[r2SCAN] Ga3CuMg2 (Pmm2): average Bader volume per Mg atom = 6.4 Å3, average Bader volume per Cu atom = 20.1 Å3, average Bader volume per Ga atom = 23.3 Å3
[r2SCAN+rVV10] ordered Cs0.5K0.5Li2Sb (Pmm2): VB1–VB2 splitting = 0.35 eV
[r2SCAN] Tl2CuMnS4 (Fddd): average Bader volume per Tl atom = 30.1 Å3, average Bader volume per Cu atom = 13.1 Å3, average Bader volume per Mn atom = 10.0 Å3, average Bader volume per S atom = 27.7 Å3
[r2SCAN] GaCuPt (C2/m): density of states at the Fermi level with spin-orbit coupling = 0.28 per eV per atom